Crystal, Space group, System, Functional, Remark, Result, expt.
Nb6PbSn, "Pm-3, no. 200", "neutral lead-on-niobium antisite defect, 32-atom supercell, referenced to the pure elements", PET-OMat-S (machine-learned potential), -, defect formation energy 1.37 eV, -
MnZnS2 (11-20), "P3m1, no. 156", t_film = 5.8 Å, DFT-HSE06, not the ground state, electron affinity 3.27 eV, -
Re2Ni4GaAl (100), "C2/m, no. 12", t_film = 3.5 Å, DFT-r2SCAN, doubtful: it includes the strain energy of another functional's geometry, specific surface energy 2.39 J m-2, -
P4SeS5, "Cm, no. 8", -, r2SCAN+D4, -, E_form -0.07 eV per atom, -
Y3In2Ga2AlN8, "C222, no. 21", -, SevenNet-l3i5+D3(BJ) (machine-learned potential), doubtful: the cell and its end members may not have kept one structure, mixing energy relative to Y3In4AlN8 and Y3Ga4AlN8 in the C222 structure 42.52 meV atom⁻¹, -
In4GaP5, "Cm, no. 8", -, PBE0@PBE, -, calculated maximum bandgap in the neighbourhood of the Fermi energy 1.705 eV; calculated E_gap (HOMO-LUMO) 1.705 eV, "Ga0.2In0.8P (alloy, F-43m): band gap 1.54 eV (single crystal, 300 K, direct, absorption)"
Zr3Cu4Si2, "P31m, no. 157", -, DFT (LDA), -, N(E) within ~0.4 eV of EF 0.412 states/eV per atom, -
TiCoSi (100), "Pnma, no. 62", t_film = 9.1 Å, DFT-r2SCAN, -, work function φ 4.92 eV, -
InTe, "R3m, no. 160", "2D sheet, 1L", PBEsol+D3(BJ), -, hole effective mass mh* harmonically averaged over directions 3.400 mₑ, -
Cd5S3Se2, R3m, "neutral S vacancy (site 2 of 3), 30-atom cell, from the pure elements", MACE-MPA-0 (machine-learned potential), -, defect formation energy 2.67 eV, -
In8SeS5, "P2/m, no. 10", -, SevenNet-0 (machine-learned potential), doubtful: it relaxed to a cell whose proportions differ from the given one's by over 8%, G_VRH 10.87 GPa; polycrystalline Young's modulus (Hill) 28.32 GPa; maximum zone-centre phonon frequency ω_max of the modelled cell 250.9 cm-1; mixing energy relative to In4Se3 and In4S3 in the Pnnm structure 0.798 meV atom⁻¹, -
HfWO5, Pmc21, "neutral Li interstitial, 28-atom cell", DFT-PBEsol, -, largest host-atom relaxation distance 0.274 Å, -